First-principles data

Formula & Case & Theory & Remark & Result \\
\hline
InGaZnO$_4$:Si (R3m) at a doping concentration of 7.7×10²⁰ cm⁻³ (6.25% of Zn replaced) & crystal with Ga and Zn in separate layers, periodic array of neutral dopants, at the undoped r2SCAN lattice, site symmetry m, no spin-orbit coupling & LAK on r2SCAN geometries & not checked against measurements & energy shift of the top of the valence band on doping, with the cores of the host atoms lined up -0.053 eV; Bloch character retained by the valence band edge 78 %; Si contribution to the valence band maximum 0.1 %; energy shift of the bottom of the conduction band on doping, with the cores of the host atoms lined up -0.056 eV; CBM spectral weight 98 %; fraction of the conduction band edge state on silicon 0.4 % \\
Ge (Fd-3m) with P on 1.85% of the Ge sites (8.1×10²⁰ cm⁻³) & periodic array of neutral dopants, at the undoped r2SCAN lattice, no spin-orbit coupling, conduction band edge taken at L & r²SCAN & not checked against measurements & energy shift of the top of the valence band on doping, with the cores of the host atoms lined up -0.071 eV; Bloch character retained by the valence band edge 98 %; P contribution to the valence band maximum 1.3 %; energy shift of the bottom of the conduction band on doping, with the cores of the host atoms lined up -0.138 eV; CBM spectral weight 90 %; fraction of the conduction band edge state on phosphorus 5.8 % \\
SnO$_2$:Si (P42/mnm, 6.25% of the Sn sublattice, [Si] = 1.7×10²¹ cm⁻³) & periodic array of neutral dopants, at the undoped r2SCAN lattice, no spin-orbit coupling & HSE06 on r2SCAN geometries & not checked against measurements & energy shift of the top of the valence band on doping, with the cores of the host atoms lined up 0.198 eV; Bloch character retained by the valence band edge 87 %; Si contribution to the valence band maximum 0.0 %; energy shift of the bottom of the conduction band on doping, with the cores of the host atoms lined up -0.065 eV; CBM spectral weight 99 %; fraction of the conduction band edge state on silicon 2.1 % \\
silicon-doped R3m InGaZnO$_4$ with a dopant concentration of 1.4×10²¹ cm⁻³ (11.1% of the indium sites) & crystal with Ga and Zn in separate layers, periodic array of neutral dopants, at the undoped r2SCAN lattice, no spin-orbit coupling & HSE06 on r2SCAN geometries & not checked against measurements & energy shift of the top of the valence band on doping, with the cores of the host atoms lined up 0.030 eV; Bloch character retained by the valence band edge 95 %; Si contribution to the valence band maximum 0.0 %; energy shift of the bottom of the conduction band on doping, with the cores of the host atoms lined up -0.246 eV; CBM spectral weight 97 %; fraction of the conduction band edge state on silicon 1.7 % \\
heavily aluminum-doped 4H-SiC (P6_3mc) with 1.56% silicon-site substitution (7.6×10²⁰ cm⁻³) & periodic array of neutral dopants, site beside 4 C (hexagonal), at the undoped r2SCAN lattice, site symmetry 3m, no spin-orbit coupling & TASK on r2SCAN geometries & not checked against measurements; another form is close in energy, and other methods may prefer it & energy shift of the top of the valence band on doping, with the cores of the host atoms lined up 0.065 eV; Bloch character retained by the valence band edge 92 %; Al contribution to the valence band maximum 1.4 %; energy shift of the bottom of the conduction band on doping, with the cores of the host atoms lined up 0.042 eV; CBM spectral weight 99 %; fraction of the conduction band edge state on aluminum 0.5 % \\
zinc-blende SiC (3C, F-43m) with 3.7% P substitution on the Si sublattice (1.8×10²¹ dopants/cm³) & periodic array of neutral dopants, at the undoped r2SCAN lattice, no spin-orbit coupling & TASK on r2SCAN geometries & not checked against measurements & energy shift of the top of the valence band on doping, with the cores of the host atoms lined up -0.059 eV; Bloch character retained by the valence band edge 98 %; P contribution to the valence band maximum 0.8 %; energy shift of the bottom of the conduction band on doping, with the cores of the host atoms lined up -0.120 eV; CBM spectral weight 99 %; fraction of the conduction band edge state on phosphorus 5.8 % \\
Te-doped GaAs (F-43m, 6.25% of As sites substituted, 1.4×10²¹ cm⁻³) & periodic array of neutral dopants, at the undoped r2SCAN lattice, no spin-orbit coupling & TASK on r2SCAN geometries & not checked against measurements & energy shift of the top of the valence band on doping, with the cores of the host atoms lined up -0.096 eV; Bloch character retained by the valence band edge 99 %; Te contribution to the valence band maximum 5.7 %; energy shift of the bottom of the conduction band on doping, with the cores of the host atoms lined up -0.044 eV; CBM spectral weight 95 %; fraction of the conduction band edge state on tellurium 1.5 % \\
3C-SiC (F-43m) with Ge on 3.7% of the Si sites (1.8×10²¹ cm⁻³) & periodic array of neutral dopants, at the undoped r2SCAN lattice, no spin-orbit coupling & HSE06 on r2SCAN geometries & not checked against measurements & energy shift of the top of the valence band on doping, with the cores of the host atoms lined up 0.016 eV; Bloch character retained by the valence band edge 98 %; Ge contribution to the valence band maximum 1.8 %; energy shift of the bottom of the conduction band on doping, with the cores of the host atoms lined up 0.022 eV; CBM spectral weight 99 %; fraction of the conduction band edge state on germanium 2.8 % \\
zinc-blende SiC (3C, F-43m) with 6.25% N substitution on the C sublattice (3.0×10²¹ dopants/cm³) & periodic array of neutral dopants, at the undoped r2SCAN lattice, no spin-orbit coupling & r²SCAN & not checked against measurements & energy shift of the top of the valence band on doping, with the cores of the host atoms lined up -0.144 eV; Bloch character retained by the valence band edge 95 %; N contribution to the valence band maximum 2.2 %; energy shift of the bottom of the conduction band on doping, with the cores of the host atoms lined up -0.110 eV; CBM spectral weight 99 %; fraction of the conduction band edge state on nitrogen 2.3 % \\
GaAs (F-43m) with Ge replacing 1.56% of the As atoms (3.4×10²⁰ cm⁻³) & periodic array of neutral dopants, at the undoped r2SCAN lattice, no spin-orbit coupling & LAK on r2SCAN geometries & not checked against measurements & energy shift of the top of the valence band on doping, with the cores of the host atoms lined up 0.087 eV; Bloch character retained by the valence band edge 91 %; Ge contribution to the valence band maximum 5.1 %; energy shift of the bottom of the conduction band on doping, with the cores of the host atoms lined up 0.033 eV; CBM spectral weight 98 %; fraction of the conduction band edge state on germanium 0.4 % \\
InGaZnO$_4$:Ta (R3m) at a doping concentration of 7.7×10²⁰ cm⁻³ (6.25% of Ga replaced) & crystal with Ga and Zn in separate layers, periodic array of neutral dopants, at the undoped r2SCAN lattice, no spin-orbit coupling & TASK on r2SCAN geometries & not checked against measurements & energy shift of the top of the valence band on doping, with the cores of the host atoms lined up -0.045 eV; Bloch character retained by the valence band edge 91 %; Ta contribution to the valence band maximum 0.1 %; energy shift of the bottom of the conduction band on doping, with the cores of the host atoms lined up -0.070 eV; CBM spectral weight 99 %; fraction of the conduction band edge state on tantalum 0.8 % \\
SnO$_2$ (P42/mnm) at a substitutional F doping level of 8.6×10²⁰/cm³ (1.56% of O positions) & periodic array of neutral dopants, at the undoped r2SCAN lattice, no spin-orbit coupling & LAK on r2SCAN geometries & not checked against measurements & energy shift of the top of the valence band on doping, with the cores of the host atoms lined up -0.030 eV; Bloch character retained by the valence band edge 97 %; F contribution to the valence band maximum 0.1 %; energy shift of the bottom of the conduction band on doping, with the cores of the host atoms lined up -0.086 eV; CBM spectral weight 99 %; fraction of the conduction band edge state on fluorine 0.4 % \\
Sb-substituted In$_2$O$_3$ (Ia-3, 3.12% of In atoms replaced, dopant density 9.5×10²⁰ cm⁻³) & periodic array of neutral dopants, site beside 6 O, at the undoped r2SCAN lattice, site symmetry -3, no spin-orbit coupling & TASK on r2SCAN geometries & not checked against measurements; another form is close in energy, and other methods may prefer it; its carriers just fill a band of the ordered array, and might be free in a random alloy & energy shift of the top of the valence band on doping, with the cores of the host atoms lined up -0.059 eV; Bloch character retained by the valence band edge 94 %; Sb contribution to the valence band maximum 0.1 %; energy shift of the bottom of the conduction band on doping, with the cores of the host atoms lined up -0.299 eV; CBM spectral weight 92 %; fraction of the conduction band edge state on antimony 6.7 % \\
β-phase Ga$_2$O$_3$ (C2/m) at a doping level of 1.6×10²¹ cm⁻³ (B substituting for 4.17% of the Ga atoms) & periodic array of neutral dopants, site beside 4 O, at the undoped r2SCAN lattice, site symmetry m, no spin-orbit coupling & LAK on r2SCAN geometries & not checked against measurements; another form is close in energy, and other methods may prefer it & energy shift of the top of the valence band on doping, with the cores of the host atoms lined up 0.035 eV; Bloch character retained by the valence band edge 75 %; B contribution to the valence band maximum 0.0 %; energy shift of the bottom of the conduction band on doping, with the cores of the host atoms lined up 0.021 eV; CBM spectral weight 97 %; fraction of the conduction band edge state on boron 0.7 % \\
hafnium-doped R3m InGaZnO$_4$ with a dopant concentration of 1.4×10²¹ cm⁻³ (11.1% of the indium sites) & crystal with Ga and Zn in separate layers, periodic array of neutral dopants, at the undoped r2SCAN lattice, site symmetry m, no spin-orbit coupling & HSE06 on r2SCAN geometries & not checked against measurements; another form is close in energy, and other methods may prefer it & energy shift of the top of the valence band on doping, with the cores of the host atoms lined up 0.005 eV; Bloch character retained by the valence band edge 99 %; Hf contribution to the valence band maximum 0.1 %; energy shift of the bottom of the conduction band on doping, with the cores of the host atoms lined up -0.084 eV; CBM spectral weight 99 %; fraction of the conduction band edge state on hafnium 1.2 % \\
heavily nitrogen-doped 4H-SiC (P6_3mc) with 1.56% silicon-site substitution (7.6×10²⁰ cm⁻³) & periodic array of neutral dopants, site beside 4 C (quasi-cubic), at the undoped r2SCAN lattice, site symmetry m, no spin-orbit coupling & TASK on r2SCAN geometries & not checked against measurements; another form is close in energy, and other methods may prefer it & energy shift of the top of the valence band on doping, with the cores of the host atoms lined up 0.106 eV; Bloch character retained by the valence band edge 76 %; N contribution to the valence band maximum 2.7 %; difference in valence band edge energy between spin channels (minority minus majority) 0.089 eV; energy shift of the bottom of the conduction band on doping, with the cores of the host atoms lined up 0.008 eV; CBM spectral weight 86 % \\
Pb-doped Ge (Fd-3m, 6.8×10²⁰ cm⁻³, 1.56 at.% substitutional Pb) & periodic array of neutral dopants, at the undoped r2SCAN lattice, no spin-orbit coupling, conduction band edge taken at L & HSE06 on r2SCAN geometries & not checked against measurements & energy shift of the top of the valence band on doping, with the cores of the host atoms lined up 0.042 eV; Bloch character retained by the valence band edge 98 %; Pb contribution to the valence band maximum 2.7 %; energy shift of the bottom of the conduction band on doping, with the cores of the host atoms lined up 0.005 eV; CBM spectral weight 98 %; fraction of the conduction band edge state on lead 1.3 % \\
SiGe (F-43m) with In on 0.926% of the Ge sites (2.2×10²⁰ cm⁻³) & ordered alloy, periodic array of neutral dopants, at the undoped r2SCAN lattice, no spin-orbit coupling & LAK on r2SCAN geometries & not checked against measurements & energy shift of the top of the valence band on doping, with the cores of the host atoms lined up 0.070 eV; Bloch character retained by the valence band edge 91 %; In contribution to the valence band maximum 3.1 %; energy shift of the bottom of the conduction band on doping, with the cores of the host atoms lined up 0.017 eV; CBM spectral weight 99 %; fraction of the conduction band edge state on indium 0.3 % \\
zirconium-doped R3m InGaZnO$_4$ with a dopant concentration of 3.1×10²¹ cm⁻³ (25% of the gallium sites) & crystal with Ga and Zn in separate layers, periodic array of neutral dopants, at the undoped r2SCAN lattice, no spin-orbit coupling & TASK on r2SCAN geometries & not checked against measurements & energy shift of the top of the valence band on doping, with the cores of the host atoms lined up -0.163 eV; Bloch character retained by the valence band edge 94 %; Zr contribution to the valence band maximum 0.6 %; energy shift of the bottom of the conduction band on doping, with the cores of the host atoms lined up -0.024 eV; CBM spectral weight 91 %; fraction of the conduction band edge state on zirconium 1.6 % \\
ZnO:Si (P63mc, [Si] = 2.6×10²¹ cm⁻³, 6.25% of Zn sites) & periodic array of neutral dopants, at the undoped r2SCAN lattice, no spin-orbit coupling & HSE06 on r2SCAN geometries & not checked against measurements & energy shift of the top of the valence band on doping, with the cores of the host atoms lined up -0.066 eV; Bloch character retained by the valence band edge 68 %; Si contribution to the valence band maximum 0.1 %; energy shift of the bottom of the conduction band on doping, with the cores of the host atoms lined up -0.693 eV; CBM spectral weight 92 %; fraction of the conduction band edge state on silicon 3.1 % \\
SiGe (F-43m) with Al replacing 3.7% of the Si atoms (8.7×10²⁰ cm⁻³) & ordered alloy, periodic array of neutral dopants, at the undoped r2SCAN lattice, no spin-orbit coupling & HSE06 on r2SCAN geometries & not checked against measurements & energy shift of the top of the valence band on doping, with the cores of the host atoms lined up 0.166 eV; Bloch character retained by the valence band edge 94 %; Al contribution to the valence band maximum 2.9 %; energy shift of the bottom of the conduction band on doping, with the cores of the host atoms lined up 0.060 eV; CBM spectral weight 99 %; fraction of the conduction band edge state on aluminum 1.1 % \\
Si3Ge (P-4m2) with Sn on 1.56% of the Ge sites (1.9×10²⁰ cm⁻³) & ordered alloy, periodic array of neutral dopants, at the undoped r2SCAN lattice, no spin-orbit coupling & LAK on r2SCAN geometries & not checked against measurements & energy shift of the top of the valence band on doping, with the cores of the host atoms lined up 0.008 eV; Bloch character retained by the valence band edge 99 %; Sn contribution to the valence band maximum 1.1 %; energy shift of the bottom of the conduction band on doping, with the cores of the host atoms lined up -0.001 eV; CBM spectral weight 100 %; fraction of the conduction band edge state on tin 0.7 % \\
zinc-blende SiC (3C, F-43m) with 3.12% Al substitution on the Si sublattice (1.5×10²¹ dopants/cm³) & periodic array of neutral dopants, at the undoped r2SCAN lattice, no spin-orbit coupling & HSE06 on r2SCAN geometries & not checked against measurements & energy shift of the top of the valence band on doping, with the cores of the host atoms lined up 0.131 eV; Bloch character retained by the valence band edge 94 %; Al contribution to the valence band maximum 2.0 %; energy shift of the bottom of the conduction band on doping, with the cores of the host atoms lined up 0.075 eV; CBM spectral weight 100 %; fraction of the conduction band edge state on aluminum 1.6 % \\
In-doped 3C-SiC (F-43m, 7.6×10²⁰ cm⁻³, 1.56% of C sites substituted) & periodic array of neutral dopants, at the undoped r2SCAN lattice, no spin-orbit coupling & LAK on r2SCAN geometries & not checked against measurements & energy shift of the top of the valence band on doping, with the cores of the host atoms lined up -0.112 eV; Bloch character retained by the valence band edge 88 %; In contribution to the valence band maximum 0.6 %; difference in valence band edge energy between spin channels (minority minus majority) 0.009 eV; energy shift of the bottom of the conduction band on doping, with the cores of the host atoms lined up -0.015 eV; CBM spectral weight 96 % \\